Computed values

HSE06 hybrid DFT run on Cs2RbGaF6 [C2/m] (remark: doubtful: it includes the strain energy of another functional's geometry) finished: mixing energy relative to Rb3GaF6 and Cs3GaF6 in the P-1 structure = -20.65 meV per atom